Computed values

InAl2GaCo3 [C2/m], -4.5% biaxial strain in the (001) plane, other dimensions held by PBEsol → mean distance to the nearest neighbour 2.407 Å, shortest distance from Ga to its first shell of neighbours 2.407 Å, longest distance from Ga to its first shell of neighbours 2.410 Å
epsilon-SnCu3 [Pmmn], +2.4% shear strain between [100] and [010] by r2SCAN → mean distance to the nearest neighbour 2.606 Å, shortest distance from Sn to its first shell of neighbours 2.682 Å, longest distance from Sn to its first shell of neighbours 2.766 Å
SnPb2SrTe4 [P4/mmm], +1.5% shear strain between [110] and [001] by r2SCAN → mean distance to the nearest neighbour 3.237 Å, shortest distance from Sn to its first shell of neighbours 3.205 Å, longest distance from Sn to its first shell of neighbours 3.268 Å
Mn7Pd3 [C2/m], on the lattice of Pd3Ni7 by PBEsol (remark: doubtful) → mean distance to the nearest neighbour 2.496 Å, mean distance from the Mn site to its 12 nearest neighbours 2.549 Å
RhTa4 [I4/m], +3% biaxial strain in the (001) plane, other dimensions held by r2SCAN → mean distance to the nearest neighbour 2.856 Å, shortest distance from Ta to its first shell of neighbours 2.856 Å, longest distance from Ta to its first shell of neighbours 2.890 Å
Rh2BaSb2 [I4/mmm], on the lattice of BaRh2As2 by r2SCAN → mean distance to the nearest neighbour 2.697 Å, mean distance from the Sb site to its 4 nearest neighbours 2.533 Å
ordered Sn0.5Ge0.5S2, nanosheet, on the lattice of SnGeSe4 by r2SCAN → mean distance to the nearest neighbour 2.504 Å, height between the outermost atoms 2.752 Å, mean distance from the S site to its 3 nearest neighbours 2.550 Å
CrInFCl2 [P4/mmm], spins up-up-down by PBEsol → mean distance to the nearest neighbour 2.436 Å